crystal & space group & system & theory & remark & result \\
\hline
ferroelectric orthorhombic hafnia & - & point defect In(Hf), charge -2, spin 1/2, about C1 symmetry, nucleus: O with 3 Hf at 2.05 to 2.14 Å, 2.55 Å from the atom with the most spin & PBEsol on HSE06 geometries & this charge is never the stable one; the electron may be partly the host's own & a_iso(¹⁷O) -54.5 MHz; ¹⁷O anisotropic HFCC A_aniso (A∥ = A_iso + 2A_aniso) -3.37 MHz; e²qQ/h for ¹⁷O -1.06 MHz; spin density integrated over the atom's Voronoi cell 0.050 electrons \\
α-Al2O3 & R-3c & Zn on Al's site next to interstitial H, net spin 0 μB at charge 0 and 1 μB at charge -1, in a metastable form at charge -1 & r²SCAN & one charge is never the lowest (negative U); one vibration describes it poorly; from an extrapolated curve; such barriers missed their lab check, and real ones can be far lower & classical electron capture barrier at charge 0 from the configuration coordinate diagram 0.80 eV; E_b (Marcus), electron capture, q = 0 0.52 eV \\
monoclinic ZrO2 & P21/c & Ti on Zr's site next to a vacancy of O, in its lowest form at each charge & HSE & the supercell may bias an open shell's anisotropy; not checked against measurements & slope of defect formation energy vs. (001) biaxial tensile strain, charge state +1, Fermi level at VBM 87 meV/%; formation energy change per unit tensile strain under [100] uniaxial stress, q = +1, E_F at the valence band maximum 32 meV/% \\
O diffusion along the Ru(0001)/N-terminated TiN(111) coincidence interface & - & 16:13 coincidence cell, rotation angle 13.9°, TiN strained by 0.3% and 0.3% & RPBE & the same calculation in r2SCAN missed its lab check; an idealized interface & energy of substitutional O relative to the lowest-energy O configuration there 0.00 eV \\
bare Mo(110) & - & band of the skeletal bend at C bonded to O and W (mixed with the skeletal bend at W bonded to five C and four Mo; skeletal bend at C bonded to three Mo, O and W; 3 modes per cell) at the reacting site after the step W(CO)6 → W(CO)5* + CO*, 1.1 nm² cell & rev-vdW-DF2 & not checked against measurements; the product may have lower forms & IR intensity per cell from the dynamic dipole normal to the surface 15 km/mol \\
α-cristobalite SiO2(101) with 4.9 single silanols per nm² & - & reaction Zn-O-H* + ZrCl4 → Zn-O-ZrCl3* + HCl (next cycle's ligand exchange; following O-H* + ZnMe2 → O-ZnMe* + CH4 and then O-ZnMe* + H2O → O-Zn(OH)* + CH4; the grafted Zn is bonded to one O and one OH of the surface), 1.63 nm² cell & RPBE//r2SCAN+rVV10 & r2SCAN+rVV10 missed its lab check on barriers & E(TS) − E(adsorbed reactants) 0.81 eV; saddle-point energy relative to the reactant asymptote 0.32 eV; reverse activation energy relative to the adsorbed products 0.26 eV; effective activation barrier E_eff (maximum height of any state above any preceding state, desorption included) 0.81 eV \\
the reaction (CH3)3CNH2* → CH3C(CH2)(CH3)NH2* + H* on Ru(0001) precovered with 1.3 hfac per nm² & - & 1.59 nm² cell, hfac: hexafluoroacetylacetonate & rev-vdW-DF2 & this method missed its lab check on clean surfaces' barriers & forward activation barrier from the adsorbed reactant 0.51 eV \\
h-BN & P63/mmc & Be on B's site next to Be on B's site, at the measured lattice, charge -1, spin 1/2, about C2 symmetry, nucleus: N with 2 B at 1.41 Å and 1 Be at 1.56 Å, 2.59 Å from the atom with the most spin, mean of 2 alike & r2SCAN on HSE06 geometries & - & e²Qq/h (¹⁴N) -1.88 MHz; spin density integrated over the atom's Voronoi cell 0.057 electrons \\
Co substituting for Sc at the coincidence interface of Al₃Sc(111) with Ti-terminated TiN(111) & - & 1 solute per 0.87 nm², 1:4 surface unit cell match, twist angle 0°, TiN strain -3.4% and -3.4% & RPBE & not checked against measurements; an idealized interface, with no sites tried inside the TiN & segregation energy at the most stable site, relative to a substitutional site in bulk Al₃Sc (negative = favorable segregation) -0.84 eV \\
amorphous mixed oxide of indium, gallium and zinc in the atomic proportions 4:2:3 & - & O atom (bonded to 3 In and 1 Zn; 3.63 Å from the defect) at an O vacancy with one H 3.4 Å away (charge -1; as H on metal; the missing O was bonded to 1 In, 1 Ga and 2 Zn; the metals nearest to the vacant site are In at 1.4 Å, In at 2.1 Å, In at 2.1 Å, Zn at 3.0 Å and Ga at 3.4 Å) & r²SCAN & such values missed their lab check; a learned potential made the glass; metals trap two of the electrons, and in HSE06 such forms are almost never as stable as charge +1 & C_Q(¹⁷O) -2.39 MHz; EFG asymmetry parameter η 0.47 \\
4H-silicon carbide & - & Ga(Si)–B(Si) center, 4H polytype, charge -1, spin 1/2, on the hexagonal site of Si and the hexagonal site of Si, about C1 symmetry, nucleus: Ga with 4 C at 1.98 to 2.15 Å, part of the defect, 2.15 Å from the atom with the most spin & PBEsol on HSE06 geometries & the isotropic part lacks core polarization & ⁶⁹Ga isotropic hyperfine coupling -40.6 MHz; anisotropic part (A∥ − a_iso)/2 of the ⁶⁹Ga hyperfine interaction 30.4 MHz \\
GaN & P63mc & Zn on Ga's site at the threading mixed (a+c) dislocation, Burgers vector 1/3⟨11-23⟩, line along [0001], glide plane (1-100), lowest core structure found, one defect per 10.4 Å of line & HSE06 on r2SCAN geometries & the same calculation in r2SCAN missed its lab check in Si; may not be converged with the cell's size; the clean core glided as it trapped holes & segregation energy to the dislocation with E_F at VBM + 1 eV, sign chosen so that positive means attraction 1.37 eV; segregation energy to the dislocation with E_F at VBM + 2.79 eV, sign chosen so that positive means attraction 0.78 eV \\